Simulation summary

Task: estimate the ωB97X-D3(BJ) result for gaseous NbF5(thf) (name: pentafluoro(tetrahydrofuran)niobium).
Answer: min. Nb-F distance (centre to ligand) 1.840 angstrom, longest Nb–F distance from the central atom to a ligand 1.878 angstrom, Nb–O separation 2.204 angstrom, F-Nb-F bond angle (min.) 88 degrees, largest F–Nb–F bond angle 165 degrees and narrowest F–Nb–O angle 81 degrees